Calculated properties

Q: What does r2SCAN meta-GGA give for Li2PaS6Y2 (space group C2/m, no. 12)?
A: The electron effective mass at 8° from the c axis is 0.72 m₀, the electron effective mass along b is 0.89 m₀ and the effective mass of electrons at an angle of 8° to the normal of the (100) plane is 0.99 m₀.

Task: estimate the r2SCAN+rVV10 shifted to the HSE06 gap result for ordered CdSe0.5S0.5 (space group P3m1, no. 156).
Answer: calculated absorption threshold measured from the band-gap energy 0.05 eV, threshold energy for direct absorption of 10 per micrometer 3.40 eV, absorption coefficient at 589 nm from direct transitions 3.9 per μm and theoretical maximum power conversion efficiency of a 0.5 μm thick solar cell from direct absorption 26.1 %

Q: What does HSE06 hybrid DFT give for Cd2Cl8InTl (space group C2/m, no. 12)?
A: The calculated direct band gap is 3.89 eV, the calculated band gap with SOC is 3.58 eV and the calculated lowest direct energy gap with spin–orbit effects is 3.87 eV.

Task: estimate the r2SCAN meta-GGA result for Li2O6OsSc (space group P2_1/c, no. 14).
Answer: calculated band gap with SOC 0.00 eV

Q: What does r2SCAN meta-GGA give for GaIn2Mg4 (space group Immm, no. 71)?
A: The N(EF) is 0.27 per eV per atom.

Q: What does r2SCAN meta-GGA give for FeCo3 (space group Immm)?
A: The real part of the dielectric function at 633 nm is -1.1 and the absorptive part ε2 of the complex permittivity for 633 nm light is 14.

Q: What does r2SCAN meta-GGA give for Ca2IrNi2 (space group C2/c, no. 15)?
A: The L* value is 76, the CIELAB a* is 1, the CIELAB b* (+ yellow, − blue) is 2 and the C* (CIELAB color) is 3.

Q: What does r2SCAN+U give for CrLi4O4 (space group Cmcm, no. 63)?
A: The average Bader charge of Li is 0.89 e, the average Bader charge of Cr is 1.97 e and the average Bader charge of O is -1.38 e.